Calculated properties

| formula | case | functional | remark | result |
|---|---|---|---|---|
| amorphous In-Ga-Zn oxide (In:Ga:Zn = 10:1:1) | In atom (neighbours O at 2.05, 2.06, 2.11, 2.15 and 2.30 Å; nearest metal In at 3.30 Å; 3.4 Å from the defect) at interstitial H (charge +1; as a hydroxyl; nearest metals Ga at 2.4 Å, In at 2.6 Å, In at 2.8 Å, In at 2.9 Å and Zn at 3.2 Å) | HSE06 on r2SCAN geometries | such values missed their lab check, which had only other elements; a learned potential made the glass; includes a lasting rearrangement of the glass; the sign means little, as η is near 1 | quadrupole coupling C_Q of ¹¹⁵In 259 MHz; field-gradient asymmetry η 0.99 |
| short-circuited Cr(001)/PbZr0.5Ti0.5O3(001)/Cr(001) capacitor with a tetragonal P4mm film | 16 cation planes thick, ending in (Zr,Ti)O2 below and PbO above, ordered alloy, bcc Cr strained to fit the film, abrupt single-domain model, polarized away from the top interface, planes counted from the interface that the polarization points away from | r2SCAN+rVV10 | not checked against measurements | out-of-plane polar cation-anion offset in cation plane 7 0.48 Å; out-of-plane polar cation-anion offset in cation plane 8 0.35 Å; out-of-plane polar cation-anion offset in cation plane 9 0.48 Å; out-of-plane polar cation-anion offset in cation plane 10 0.35 Å; out-of-plane polar cation-anion offset in cation plane 11 0.47 Å; out-of-plane polar cation-anion offset in cation plane 12 0.35 Å |
| amorphous oxide with a metal composition of In:Ga:Zn = 4:2:3 | Ga atom (with a share of the trapped electrons; neighbours O at 1.90, 1.94 and 1.99 Å; nearest metal Zn at 2.68 Å; 1.66 Å from the defect) at an O vacancy holding one H (charge -1; as H on metal; the missing O was bonded to 1 In, 1 Ga and 2 Zn; nearest metals Zn at 1.6 Å, Ga at 1.7 Å, Zn at 2.0 Å, In at 2.6 Å and Zn at 3.2 Å) | r2SCAN | not checked against measurements; a learned potential made the glass; it may ionize in a larger cell; metals trap two of the electrons, and in HSE06 such forms are almost never as stable as charge +1; without the cell's charged background, about 0.2 eV higher per unit of positive charge; with the core hole its sign may differ | initial-state Ga 1s binding-energy shift (relative to its element's mean in the defect-free film) 0.19 eV; initial-state Ga 1s binding-energy shift (relative to the same atom without the defect) -0.34 eV |
| a-InZnO (In:Zn = 5:1) | In atom (bonded to 6 O at 2.04 to 2.36 Å), defect-free quenched configuration #3 | r2SCAN with semicore states | such values missed their lab check, which had only other elements; a learned potential made the glass | quadrupole coupling C_Q of ¹¹⁵In -196 MHz |